First-principles data

Hf [P6₃/mmc], substitutional Au solute on the Hf site at the (0001) deformation fault (I2) | r2SCAN meta-GGA | nearest-neighbor distance of Au on the site nearest the fault plane: 3.109 angstrom | nearest-neighbor distance of Au far from the fault: 3.095 angstrom | ΔV_rel at a site remote from the fault plane: -7.3 Å^3
Si [Fd3̄m], gold impurity on silicon site at an intrinsic (vacancy-type) Frank partial dislocation, Burgers vector 1/3⟨111⟩, line along ⟨110⟩, fault plane (111), core structure: 5/7 ring, with every atom fourfold, one defect per 15.4 Å of line | r2SCAN meta-GGA | nearest-neighbor distance of Au at the dislocation core, charge state -1: 2.44 angstrom | Löwdin charge on Au at the dislocation core in charge state -1: 0.62 e | lowest-energy site to core center distance (q = -1): 2.1 angstrom | excess Voronoi cell volume in the defect-free core at its preferred segregation site (charge state -1): 5.8 %